DFT results

With r2SCAN+rVV10, we obtain for an individual molybdenum adatom on a two-monolayer pseudomorphic copper film on Ru(0001) (remark: not checked against measurements; a lower site may have been missed; the adatom is metastable, as it's lower once it enters or rearranges the surface; functionals disagree on its spin; the added element's arrangement is assumed) a hopping diffusion barrier in the easiest direction of 0.013 eV.

Calculations on isolated Mo_ad on Cu(111) (biaxial tension, ε = 3%) with RPBE (remark: not checked against measurements) yield a hopping diffusion barrier in the easiest direction of 0.018 eV.

With PBEsol, we obtain for a Rh adatom on Mo(110) (remark: the same calculation in r2SCAN+rVV10 missed its lab check on barriers) a hopping diffusion barrier in the easiest direction of 0.668 eV.